DyHO2 (P21/m): calculated and measured properties

Density
- calculated, r2SCAN: 7.39 g/cm³
- calculated, PBEsol: 7.498 g/cm³
- lab: 7170 kg/m³, or 7.17 g/cm³ (monoclinic)